Calculated properties

We ran G0W0@r²SCAN on Sr₃Sn₂O₅S₂ (No. 139) and found that its electrons' onset of fast impact ionisation by G0W0 is 10.5 eV, its calculated band gap by G0W0, as the ionisation rates use it is 2.97 eV, its holes' onset of fast impact ionisation by G0W0 is 6.8 eV and its lifetime of electrons 15 eV above the conduction bottom by G0W0 is 1.44 fs.
When the (112) surface of Ru₂TiSb (No. 139) is calculated with r²SCAN+rVV10, the surface energy is 1.37 J/m2.
When Zn₂GaO₂N (No. 160) (temperature: 300) is calculated with Boltzmann equation in r²SCAN, the mean lattice thermal conductivity in r2SCAN at 300 K is 43.4 W/(m K), the lattice thermal conductivity in its worst direction at 300 K by the Boltzmann equation in r2SCAN is 33.79 W/(m K), the ratio of the best direction's lattice thermal conductivity to the worst's at 300 K by the Boltzmann equation in r2SCAN is 1.43, the mean width of the phonons, as a share of their frequency, at 300 K by the Boltzmann equation in r2SCAN is 0.78 % and the share of the lattice thermal conductivity that is tunnelling between modes at 300 K by the Boltzmann equation in r2SCAN is 0.36 %.
We ran r2SCAN on Ba₃AuSn₃₃ (No. 160) and found that its net magnetic moment is 0.00 μB/atom.
We ran anisotropic Eliashberg theory in r²SCAN on CoNiSiP (No. 26) (spin-orbit: if heavy) and found that its superconducting temperature by anisotropic Eliashberg theory in r2SCAN, with any correction for spin-orbit coupling is 0.0 K.
We ran r²SCAN+rVV10 on the (130) surface of Sr₂CdSb₂ (No. 36) and found that its surface energy is 0.68 J/m2.
When CuInHfS3 (Cmcm) (temperature: 900, bands: hse06, carriers: electrons, doping: 19) is calculated with strained cells' levels (r²SCAN, without spin-orbit coupling), the electrons' deformation potential is 1.6 eV.
We ran Eliashberg theory (on r²SCAN's linear response, with PBEsol's spin-orbit correction) on Sc4SiBiTe2 (R-3m) (spin-orbit: if heavy) and found that its superconducting temperature by isotropic Eliashberg theory in r2SCAN, with any correction for spin-orbit coupling is 0.0 K, its superconducting temperature by anisotropic Eliashberg theory in r2SCAN, with any correction for spin-orbit coupling is 0.0 K, its electron-phonon coupling λ in r2SCAN, with any correction for spin-orbit coupling is 0.19, its logarithmic mean energy of the phonons that couple in r2SCAN, with any correction for spin-orbit coupling is 17.8 meV, its Sommerfeld coefficient γ in r2SCAN, with any correction for spin-orbit coupling is 7.41 mJ/(mol K²) and its product of λ and the phonons' mean square energy is 87 meV².
We ran r2SCAN on Sc4Ga4Ti8TaNb3Sb4O48 (Cm) and found that its bulk modulus is 199 GPa.
We ran HSE06 on Ti₅O₉(SO₄) (No. 2) and found that its electronic permittivity is 4.23, its lowest optical vibration at Γ is 49 cm⁻¹ and its highest vibration at Γ, with the longitudinal shift is 1443 cm⁻¹.
We ran r²SCAN+rVV10 on AgMgBe₂AlTe₅ (No. 5) and found that its bulk modulus is 51 GPa.
We ran G0W0@r²SCAN on HgCdZn (No. 107) and found that its lifetime of electrons at 2 eV by G0W0 is 16.9 fs, its inelastic mean free path of electrons at 2 eV by G0W0 is 25.7 nm, its inelastic mean free path of electrons at 5 eV by G0W0 is 4.9 nm, its lifetime of holes at 2 eV by G0W0 is 11.6 fs and its inelastic mean free path of holes at 2 eV by G0W0 is 15.6 nm.